Within hybrid DFT (HSE06), oxygen-vacancy–nitrogen complex near the interface of an amorphous Al2O3 film on amorphous InGa3Zn2O8 (2.6 angstroms inside the InGa3Zn2O8 (amorphous) from interface 1) (remark: one site in one model; shallow levels aren't counted; includes a wider rearrangement of the stack) is found to have a stable charge with the Fermi level at the VBM of amorphous InGa3Zn2O8 of 2 e and a stable charge with the Fermi level at the CBM of amorphous InGa3Zn2O8 of -1 e. Within hybrid DFT (HSE06), oxygen vacancy near the a-HfO2/a-InGa3Zn2O8 interface (distance to interface 2 = 4.0 Å, in a-InGa3Zn2O8, nearest neighbors 1 × Ga, 3 × In) (remark: one site in one model; shallow levels aren't counted; includes a wider rearrangement of the stack; a lower structure may be missing) is found to have a stable charge with the Fermi level at the VBM of amorphous InGa3Zn2O8 of 2 e and a stable charge with the Fermi level at the CBM of amorphous InGa3Zn2O8 of 0.00 e.